Computed values

TiCoSi [P-62m] was studied in SCAN, where its electronic density of states near the Fermi level (within about 0.2 eV) equals 0.643 states/eV per atom.
Within DFT-PBE, NiCuAl₂ [P4/mmm] is found to have an electronic density of states near the Fermi level (within about 0.2 eV) of 0.235 states/eV per atom, an arithmetic mean of the Voigt and Reuss shear moduli of 62.41 GPa, a Hill Young's modulus EH of 162.8 GPa, an elastic constant C11 of 178.6 GPa, an elastic constant C12 of 120.1 GPa and an elastic constant C13 of 119.8 GPa.
Within DFT-PBEsol, Ag₃CuNi₂Sn₂ [Pm] is found to have an electronic density of states near the Fermi level (within about 0.2 eV) of 0.446 states/eV per atom.
HfTiSi₄ [F222] (under an applied pressure of 2.5 GPa) was studied in SCAN, where its electronic density of states near the Fermi level (within about 0.2 eV) equals 0.326 states/eV per atom.
Within DFT (LDA), simple cubic Bi is found to have an electronic density of states near the Fermi level (within about 0.2 eV) of 0.518 states/eV per atom and an avg. Fermi velocity vF of 17.63 10⁵ m/s.
Within DFT (LDA), HfSTe [P6̄m2] (cell parameters taken from ReSTe) is found to have an electronic density of states near the Fermi level (within about 0.2 eV) of 0.713 states/eV per atom.
Nb₂Cr₂CN [P4mm] (-2.25% biaxial strain parallel to (001), zero out-of-plane strain) was studied in DFT-r2SCAN, where its electronic density of states near the Fermi level (within about 0.2 eV) equals 0.345 states/eV per atom, its E_strained − E_unstrained equals 29.56 meV atom⁻¹ and its average in-plane stress (tensile positive) equals -19.73 GPa.
Si₅Ge₃Sn₂ [R3m] ([0001] axis strained uniaxially by -1.2%) was studied in DFT (LDA), where its electronic density of states near the Fermi level (within about 0.2 eV) equals 0.037 states/eV per atom, its E_strained − E_unstrained equals 1.552 meV atom⁻¹ and its longitudinal stress in uniaxial tension (+) or compression (−) equals -1.814 GPa.
Within DFT-PBE, L12 PtCu₃ is found to have an electronic density of states near the Fermi level (within about 0.2 eV) of 0.446 states/eV per atom.
Within DFT-PBEsol, CdMnSSe [R3m] (remark: not the ground state; doubtful) is found to have an electronic density of states near the Fermi level (within about 0.2 eV) of 0.156 states/eV per atom and a spin polarization near the Fermi level of 47.41 %.
Within DFT (LDA), Gd2CuO4 [I4/mmm] (remark: doubtful) is found to have an electronic density of states near the Fermi level (within about 0.2 eV) of 0.120 states/eV per atom and a spin polarization near the Fermi level of 21.32 %.
Within WC+SOC, GaSe [P6₃/mmc] ((112̄0) plane strained biaxially by +3%) is found to have an electronic density of states near the Fermi level (within about 0.2 eV) of 0.318 states/eV per atom.